{"formula": "Na3Li3CrBr8", "sg": "C2/m", "xc": "r²SCAN+U+rVV10", "net moment [μB/atom]": 0.27}
{"formula": "HfNiRhIn", "sg": "F-43m", "xc": "r2SCAN", "net moment [μB/atom]": 0.00}
{"formula": "La5RhGe2", "sg": "Pbam", "xc": "r2SCAN", "net moment [μB/atom]": 0.10}
{"formula": "NaAm5Se8", "sg": "I-4", "xc": "r²SCAN+rVV10", "net moment [μB/atom]": 2.14}